Calculated properties

Q: What does ωB97M-V//r2SCAN+rVV10 give for the etch step (*O)2SiF2 + Cl2(g) → (*O)SiClF2 + *OCl (Cl2 breaking the Si-O back bond) on α-quartz SiO$_2$(0001) surface with a coverage of 9.7 F per nm² (1.44 nm² cell) (remark: r2SCAN+rVV10 missed its lab check on barriers; a lower path may exist)?
A: The forward activation barrier starting from the adsorbed reactant is 3.28 eV, the apparent activation barrier relative to the separated reactants is 3.08 eV, the activation barrier in the reverse direction is 1.22 eV and the largest cumulative energy rise between any state and a later one on the reaction pathway is 3.28 eV.

Q: What does r2SCAN+rVV10 give for the etch step (*C)3CH + Cl(g) → (*C)3C• + HCl(g) (Cl• taking H) on diamond(111) with every top-layer C capped by a single H (0.88 nm² cell) (remark: this method missed its lab check on barriers; no saddle was found; semilocal DFT tends to lower or remove radicals' barriers; the gas has taken charge in one state, which semilocal DFT tends to put too low)?
A: The forward activation barrier starting from the adsorbed reactant is 1.03 eV.

Q: What does rev-vdW-DF2//r2SCAN+rVV10 give for the reaction F* + H* → HF(g) (recombinative desorption) at the two atoms of one dimer (Ge-F and Ge-H) on otherwise Cl-covered Si(001)-2×1 (2.36 nm² cell) (remark: r2SCAN+rVV10 missed its lab check on barriers)?
A: The reaction barrier is 1.57 eV and the reverse barrier height measured from the adsorbed product state is 0.41 eV.

Q: What does RPBE//r2SCAN+rVV10 give for the reaction Si4H10(g) → Si2H5* + Si2H5* (dissociative adsorption) at neighbouring atoms of two dimers in one row (bare Si and bare Si) on otherwise hydrogen-terminated Si(001) 2x1 surface (2.36 nm² cell) (remark: r2SCAN+rVV10 missed its lab check on barriers; a barrierless path may exist)?
A: The surface reaction barrier from the adsorbed reactant, E$_{act}$ is 0.32 eV, the relative energy of the transition state (zero = separated reactants) is 0.59 eV, the ΔE‡_rev is 2.17 eV and the max(E$_j$ − E$_i$) over all states i and later states j of the reaction path is 0.59 eV.

Q: What does rev-vdW-DF2//r2SCAN+rVV10 give for the reaction OH* + H2O2 → OOH* + H2O (surface group's replacement) on hydroxylated hexagonal La$_2$O$_3$(0001) (10.0 OH nm⁻²) (1.20 nm² cell) (remark: not checked against measurements; a higher saddle may lie on the way; the barrier may be largely the molecule's release from another site; the product isn't quite the equation's)?
A: The surface reaction barrier from the adsorbed reactant, E$_{act}$ is 0.43 eV, the relative energy of the transition state (zero = separated reactants) is -0.74 eV, the reverse reaction barrier relative to the adsorbed product state is 0.00 eV and the overall kinetic barrier for reaction and desorption (largest cumulative climb between any state and a later one) is 0.80 eV.

Q: What does r2SCAN+rVV10 give for the ligand transfer F* + SiCl2(CH3)2 → Cl* + SiFCl(CH3)2, which hands Cl to a top Li atom (originally bonded to 5 F) on LiF(100) surface (1.18 nm² cell) (remark: this method missed its lab check on barriers; a lower path may exist)?
A: The forward activation barrier starting from the adsorbed reactant is 0.91 eV, the apparent activation barrier relative to the separated reactants is 0.51 eV and the activation energy of the reverse reaction, measured from an intermediate is 0.27 eV.

Q: What does RPBE//r2SCAN+rVV10 give for the reaction SiHCl3(g) → SiCl3* + H* (dissociative adsorption; SiCl3 goes to the Sn atom and H to the Ge atom) at the two atoms of one dimer (bare Ge and bare Sn) on clean Ge(001)-2x1 (2.56 nm² cell) (remark: r2SCAN+rVV10 missed its lab check on barriers)?
A: The surface reaction barrier from the adsorbed reactant, E$_{act}$ is 0.78 eV, the relative energy of the transition state (zero = separated reactants) is 1.05 eV, the ΔE‡_rev is 1.46 eV and the max(E$_j$ − E$_i$) over all states i and later states j of the reaction path is 1.05 eV.

Q: What does r2SCAN+rVV10 give for the ligand transfer F* + HCOOH → HCOO* + HF, which hands HCOO to a top Al atom (originally bonded to 4 F and 2 O) on amorphous AlOF model (1.39 nm² cell) (remark: this method missed its lab check on barriers; a higher saddle may lie on the way; one site of one small amorphous model; other bonds change too; the barrier may be largely the molecule's release from another site; the starting site has a lower form)?
A: The forward activation barrier starting from the adsorbed reactant is 2.25 eV.